WC run on ordered AlP0.5Sb0.5 (space group Pmc21, orthorhombic) finished: volume = 24.4 Å³ per atom
hybrid DFT (HSE06) run on CaSnTe2 (space group C2/m, monoclinic) finished: volume = 32.4 Å³ per atom
DFT-PBEsol run on Zn2PdPt3Si4 (space group C2, monoclinic) finished: volume = 15.9 Å³ per atom
MACE-MPA-0+D3(BJ) (machine-learned potential) run on InGaTe2S (space group Cm, monoclinic) finished: volume = 28.2 Å³ per atom